Calculated properties

| Compound | System | Functional | Remark | C_Q (e²qQ/h) of ¹⁷O [MHz] | Electric field gradient asymmetry parameter |
|---|---|---|---|---|---|
| amorphous InGaZnO4 (a-InGaZnO4) | O atom (bonded to 2 Ga and 1 Zn; 3.54 Å from the defect) at interstitial H (charge -1; as a hydroxyl; nearest metals Ga at 2.5 Å, Ga at 2.5 Å, Zn at 2.6 Å, Zn at 3.0 Å and In at 3.3 Å) | r²SCAN | such values missed their lab check; a learned potential made the glass; it may ionize in a larger cell; metals trap two of the electrons, and in HSE06 such forms are almost never as stable as charge +1; includes a lasting rearrangement of the glass | 5.60 | 0.23 |